Calculations on Cu3 Pt2 Y1 in P6/mmm with r2SCAN yield a field gradient Vzz (Y) of 15.0 ×10²¹ V/m², a field gradient's asymmetry (Y) of 0.00, a field gradient Vzz (Cu) of 5.19 ×10²¹ V/m², a field gradient's asymmetry (Cu) of 0.35, a quadrupole coupling size (Cu) of 27.6 MHz and a highest NQR line (Cu) of 14.1 MHz.
With r2SCAN, we obtain for Nb2CAs MAX phase a field gradient Vzz (Nb) of 1.39 ×10²¹ V/m², a field gradient's asymmetry (Nb) of 0.00, a quadrupole coupling size (Nb) of 10.8 MHz, a highest NQR line (Nb) of 1.79 MHz, a field gradient Vzz (C) of 0.26 ×10²¹ V/m² and a field gradient's asymmetry (C) of 0.00.
With r2SCAN+U, we obtain for O12 V1 W4 in Fmmm a field gradient Vzz (V) of 2.56 ×10²¹ V/m², a field gradient's asymmetry (V) of 0.56, a quadrupole coupling size (V) of 3.22 MHz and a highest NQR line (V) of 0.668 MHz.
Calculations on CaIn6Bi2 in C2/m with r2SCAN+rVV10 yield a field gradient Vzz (Ca) of 1.36 ×10²¹ V/m², a field gradient's asymmetry (Ca) of 0.36, a quadrupole coupling size (Ca) of 1.34 MHz, a highest NQR line (Ca) of 0.283 MHz, a field gradient Vzz (Bi) of 35.7 ×10²¹ V/m² and a field gradient's asymmetry (Bi) of 0.44.
With r2SCAN, we obtain for La2 N4 Y3 in C2/m a field gradient Vzz (La) of -12.4 ×10²¹ V/m², a field gradient's asymmetry (La) of 0.16, a quadrupole coupling size (La) of 61.8 MHz and a highest NQR line (La) of 13.2 MHz.
Calculations on Bi2 Se4 Sn1 in Cmcm with r2SCAN+rVV10 yield a field gradient Vzz (Bi) of -3.25 ×10²¹ V/m², a field gradient's asymmetry (Bi) of 0.78, a quadrupole coupling size (Bi) of 33.2 MHz, a highest NQR line (Bi) of 5.25 MHz, a field gradient Vzz (Sn) of 20.0 ×10²¹ V/m² and a field gradient's asymmetry (Sn) of 0.21.
Calculations on LiRa2AtO6 in Fm-3m with r2SCAN yield a field gradient Vzz (Li) of 0.00 ×10²¹ V/m², a field gradient Vzz (Ra) of 0.00 ×10²¹ V/m², a field gradient Vzz (At) of 0.00 ×10²¹ V/m², a field gradient Vzz (O) of 14.3 ×10²¹ V/m², a field gradient's asymmetry (O) of 0.00 and a quadrupole coupling size (O) of 8.85 MHz.
Calculations on CsMnN2 in Cmce with r2SCAN yield a field gradient Vzz (Cs) of 3.78 ×10²¹ V/m², a field gradient's asymmetry (Cs) of 0.27, a quadrupole coupling size (Cs) of 0.314 MHz, a highest NQR line (Cs) of 0.067 MHz, a field gradient Vzz (Mn) of -2.56 ×10²¹ V/m² and a field gradient's asymmetry (Mn) of 0.38.
Calculations on Al1 In1 Rb2 Se4 in Fddd with r2SCAN+rVV10 yield a field gradient Vzz (Rb) of 3.50 ×10²¹ V/m², a field gradient's asymmetry (Rb) of 0.16, a quadrupole coupling size (Rb) of 11.3 MHz, a highest NQR line (Rb) of 5.67 MHz, a field gradient Vzz (In) of -3.69 ×10²¹ V/m² and a field gradient's asymmetry (In) of 0.77.
Calculations on Br4 Cs1 In1 Pb1 in I4mm with r2SCAN+rVV10 yield a field gradient Vzz (In) of -12.7 ×10²¹ V/m², a field gradient's asymmetry (In) of 0.00, a quadrupole coupling size (In) of 238 MHz and a highest NQR line (In) of 39.6 MHz.
With r2SCAN, we obtain for Nb2V3Ge in P63/mmc a field gradient Vzz (Nb) of -4.36 ×10²¹ V/m², a field gradient's asymmetry (Nb) of 0.00, a quadrupole coupling size (Nb) of 33.7 MHz, a highest NQR line (Nb) of 5.62 MHz, a field gradient Vzz (V) of 1.22 ×10²¹ V/m² and a field gradient's asymmetry (V) of 0.81.
Calculations on Ce1 P2 Tc4 in Cmmm with r2SCAN yield a field gradient Vzz (P) of 6.32 ×10²¹ V/m² and a field gradient's asymmetry (P) of 0.17.
Calculations on ScPtB4 in Pbam with r2SCAN yield a field gradient Vzz (Sc) of 0.50 ×10²¹ V/m², a field gradient's asymmetry (Sc) of 0.72, a quadrupole coupling size (Sc) of 2.63 MHz and a highest NQR line (Sc) of 0.533 MHz.
Calculations on Hf2 In1 P1 in R3m with r2SCAN yield a field gradient Vzz (In) of -21.7 ×10²¹ V/m², a field gradient's asymmetry (In) of 0.00, a quadrupole coupling size (In) of 404 MHz, a highest NQR line (In) of 67.4 MHz, a field gradient Vzz (P) of 0.86 ×10²¹ V/m² and a field gradient's asymmetry (P) of 0.00.
Calculations on Ag1 As1 Mo1 O6 in P212121 with r2SCAN yield a field gradient Vzz (As) of -4.97 ×10²¹ V/m², a field gradient's asymmetry (As) of 0.23, a quadrupole coupling size (As) of 37.4 MHz and a highest NQR line (As) of 18.9 MHz.
With r2SCAN, we obtain for Al1 In3 Na4 Se8 in R-3m a field gradient Vzz (In) of 1.20 ×10²¹ V/m², a field gradient's asymmetry (In) of 0.29, a quadrupole coupling size (In) of 22.5 MHz, a highest NQR line (In) of 3.72 MHz, a field gradient Vzz (Al) of 0.121 ×10²¹ V/m² and a field gradient's asymmetry (Al) of 0.00.
With r2SCAN, we obtain for Mo1 Ti4 in I4/m a field gradient Vzz (Ti) of 1.30 ×10²¹ V/m², a field gradient's asymmetry (Ti) of 0.69, a quadrupole coupling size (Ti) of 7.78 MHz, a highest NQR line (Ti) of 1.58 MHz, a field gradient Vzz (Mo) of -3.20 ×10²¹ V/m² and a field gradient's asymmetry (Mo) of 0.46.
Calculations on Al2 Cr12 Se24 Zn3 in I-4m2 with r2SCAN yield a field gradient Vzz (Al) of -0.77 ×10²¹ V/m², a field gradient's asymmetry (Al) of 0.85, a quadrupole coupling size (Al) of 2.72 MHz and a highest NQR line (Al) of 0.738 MHz.
Calculations on P1 Sc4 Se3 in Cmmm with r2SCAN yield a field gradient Vzz (P) of -0.27 ×10²¹ V/m² and a field gradient's asymmetry (P) of 0.88.
With r2SCAN+rVV10, we obtain for I3 Ni1 Sc3 in P21/m a field gradient Vzz (Ni) of -6.03 ×10²¹ V/m², a field gradient's asymmetry (Ni) of 0.24, a quadrupole coupling size (Ni) of 23.6 MHz and a highest NQR line (Ni) of 11.9 MHz.
With r2SCAN, we obtain for Ca1 La1 Pd4 Si4 in P4/mmm a field gradient Vzz (Ca) of -0.74 ×10²¹ V/m², a field gradient's asymmetry (Ca) of 0.00, a quadrupole coupling size (Ca) of 0.730 MHz, a highest NQR line (Ca) of 0.156 MHz, a field gradient Vzz (La) of 0.91 ×10²¹ V/m² and a field gradient's asymmetry (La) of 0.00.
With r2SCAN, we obtain for Ag2 F6 Hf1 in P-62m a field gradient Vzz (Ag) of 5.06 ×10²¹ V/m², a field gradient's asymmetry (Ag) of 0.00, a field gradient Vzz (Hf) of 7.46 ×10²¹ V/m², a field gradient's asymmetry (Hf) of 0.00, a quadrupole coupling size (Hf) of 608 MHz and a highest NQR line (Hf) of 130 MHz.
With r2SCAN, we obtain for AgNi5Te8 in F-43m a field gradient Vzz (Ag) of 0.00 ×10²¹ V/m².
Calculations on Ti4CuAu in P4/mmm with r2SCAN yield a field gradient Vzz (Cu) of -4.76 ×10²¹ V/m², a field gradient's asymmetry (Cu) of 0.00, a quadrupole coupling size (Cu) of 25.3 MHz and a highest NQR line (Cu) of 12.7 MHz.
Calculations on Ca2CoAl4Ge2 in I4/mmm with r2SCAN yield a field gradient Vzz (Ge) of 0.44 ×10²¹ V/m², a field gradient's asymmetry (Ge) of 0.00, a quadrupole coupling size (Ge) of 2.07 MHz and a highest NQR line (Ge) of 0.344 MHz.
Calculations on Al1 Mn1 S4 Y1 in Imma with r2SCAN yield a field gradient Vzz (Y) of 3.28 ×10²¹ V/m², a field gradient's asymmetry (Y) of 0.10, a field gradient Vzz (Mn) of 2.02 ×10²¹ V/m², a field gradient's asymmetry (Mn) of 0.01, a quadrupole coupling size (Mn) of 16.1 MHz and a highest NQR line (Mn) of 4.83 MHz.
With r2SCAN, we obtain for Cu1 Ir2 Mg1 in C2/m a field gradient Vzz (Mg) of -2.33 ×10²¹ V/m², a field gradient's asymmetry (Mg) of 0.32, a quadrupole coupling size (Mg) of 11.2 MHz, a highest NQR line (Mg) of 3.29 MHz, a field gradient Vzz (Cu) of -4.42 ×10²¹ V/m² and a field gradient's asymmetry (Cu) of 0.46.
With r2SCAN+rVV10, we obtain for C8H21O4PS in P-1 a field gradient Vzz (P) of 0.28 ×10²¹ V/m², a field gradient's asymmetry (P) of 0.77, a field gradient Vzz (S) of 5.99 ×10²¹ V/m², a field gradient's asymmetry (S) of 0.32, a quadrupole coupling size (S) of 10.1 MHz and a highest NQR line (S) of 5.12 MHz.
With r2SCAN, we obtain for Ag6 Sn1 Sr2 in P-3m1 a field gradient Vzz (Sr) of -0.39 ×10²¹ V/m², a field gradient's asymmetry (Sr) of 0.00, a quadrupole coupling size (Sr) of 2.86 MHz, a highest NQR line (Sr) of 0.476 MHz, a field gradient Vzz (Ag) of 5.63 ×10²¹ V/m² and a field gradient's asymmetry (Ag) of 0.62.
With r2SCAN, we obtain for In2 Rh3 Zr1 in Cmmm a field gradient Vzz (Zr) of 1.43 ×10²¹ V/m², a field gradient's asymmetry (Zr) of 0.47, a quadrupole coupling size (Zr) of 6.07 MHz and a highest NQR line (Zr) of 1.75 MHz.
Calculations on Fe4CoSiB2 in I4/mcm with r2SCAN yield a field gradient Vzz (Fe) of -2.25 ×10²¹ V/m², a field gradient's asymmetry (Fe) of 0.39, a field gradient Vzz (Co) of 4.59 ×10²¹ V/m², a field gradient's asymmetry (Co) of 0.00, a quadrupole coupling size (Co) of 46.6 MHz and a highest NQR line (Co) of 9.98 MHz.
With r2SCAN, we obtain for gamma-TiH in P42/mmc a field gradient Vzz (Ti) of 3.40 ×10²¹ V/m², a field gradient's asymmetry (Ti) of 0.10, a quadrupole coupling size (Ti) of 20.3 MHz, a highest NQR line (Ti) of 4.34 MHz, a field gradient Vzz (H) of 0.13 ×10²¹ V/m² and a field gradient's asymmetry (H) of 0.00.